Simulation summary

| Crystal | Symmetry | Functional | Remark | ScZr3O–ScZr3S mixing energy (Pm-3m endmembers as reference) [meV atom⁻¹] |
|---|---|---|---|---|
| Sc2Zr6SO | Fm-3m, no. 225 | WC | doubtful: it includes the strain energy of another functional's geometry | -50.30 |